DFT results

When BaCdGeS4 (orthorhombic, Fdd2) is measured, the band gap is 2.58 eV. HSE06 gives monoclinic BaCdGeS<sub>4</sub> (space group P2<sub>1</sub>/m) a computed band-gap energy of 3.00 eV. B1WC predicts that hexagonal ordered In<sub>0.25</sub>Al<sub>0.75</sub>Se (space group P6<sub>3</sub>mc) has a computed band-gap energy of 1.84 eV. DD-PBE0 predicts that BeCaO2 (space group I-42d) (+1% biaxial strain in the (001) plane) has a computed band-gap energy of 7.51 eV. HSE06 predicts that monoclinic Hf<sub>2</sub>TiO (space group Cc) (at the lattice parameters of Hf<sub>2</sub>ZrO) has a computed band-gap energy of 0.00 eV. HISS predicts that tetragonal TiCoNi<sub>2</sub>Ge<sub>2</sub> (space group P4mm) has a computed band-gap energy of 0.00 eV. LDA gives Sb2TeO6 (space group Ccce) a computed band-gap energy of 1.03 eV. MN12-SX gives monoclinic PdTe<sub>5</sub> (space group C2/m) a computed band-gap energy of 0.00 eV. PBEsol+DMFT predicts that cubic NbCo<sub>4</sub>Pt (space group F-43m) ((001) in-plane biaxial strain of -1.5%) has a computed band-gap energy of 0.00 eV. r2SCAN+D3(BJ) gives monoclinic ordered GaSe<sub>0.5</sub>S<sub>0.5</sub> (space group Cm) (ε_[100] = -1%, uniaxial) a computed band-gap energy of 1.37 eV. HSE06 predicts that monoclinic Sc<sub>6</sub>Zr<sub>3</sub>SO<sub>2</sub> (space group C2/m) (under +2.25% shear between [001] and [010]) has a computed band-gap energy of 0.00 eV. r2SCAN predicts that rhombohedral AgNi<sub>2</sub>AsO<sub>6</sub> (space group R3) (ferromagnetic) has a computed band-gap energy of 0.18 eV. MS-B86bl predicts that cubic Nb<sub>15</sub>In (space group Pm-3m) (under +4.5% shear between [001] and [110]) has a computed band-gap energy of 0.00 eV. HSE06+D3(BJ) predicts that triclinic C<sub>17</sub>H<sub>22</sub>B<sub>10</sub> (space group P-1) (at p = 6 GPa) has a computed band-gap energy of 2.24 eV. HSE06+D3(BJ) predicts that monoclinic C<sub>7</sub>H<sub>6</sub>N<sub>2</sub>S<sub>8</sub> (space group C2) (remark: doubtful: a missing or small moment may come from starting with too little spin, or none) has a computed band-gap energy of 0.00 eV. r2SCAN predicts that monoclinic Rb<sub>4</sub>In<sub>4</sub>Po<sub>3</sub>Te (space group Cm) has a computed band-gap energy of 0.00 eV. HSE06 gives orthorhombic K<sub>3</sub>Na<sub>6</sub>SbAs<sub>2</sub>O<sub>12</sub> (space group I222) a computed band-gap energy of 4.85 eV. rVV10 gives monoclinic C<sub>10</sub>H<sub>6</sub>Al<sub>2</sub>F<sub>4</sub>N<sub>4</sub> (space group C2/m) a computed band-gap energy of 3.49 eV. optB88-vdW predicts that monoclinic Ti<sub>2</sub>Ta<sub>3</sub>Si<sub>4</sub> (space group P2<sub>1</sub>/c) has a computed band-gap energy of 0.00 eV. GW (G0W0@PBEsol) gives Al7P5As2 (space group R3m) a computed band-gap energy of 1.81 eV. Experimentally, Si0.4Ge0.6 (alloy, amorphous) has an optical gap of 1.41 eV (film, hydrogenated alloy). HSE06 predicts that Si2Ge3 (space group R3m) (at 1.5 GPa) has a computed band-gap energy of 1.06 eV. PBE0 predicts that hexagonal Sr<sub>6</sub>Ca<sub>6</sub>SnSi<sub>5</sub> (space group P-6) has a computed band-gap energy of 1.03 eV. EV93 gives rhombohedral MgScAlHfO<sub>6</sub> (space group R3) a computed band-gap energy of 4.84 eV. PBEsol0 predicts that monoclinic ordered Bi<sub>2</sub>Te<sub>2</sub>Se<sub>0.5</sub>S<sub>0.5</sub> (space group P2/m) has a computed band-gap energy of 1.36 eV. Experimentally, unstrained WO3 (phase not stated) has a band gap of 2.7 eV (indirect, approximate). PBEsol0 gives orthorhombic WO<sub>3</sub> (space group Pbcn) (ε_[001] = +3.6%, uniaxial) a computed band-gap energy of 3.46 eV.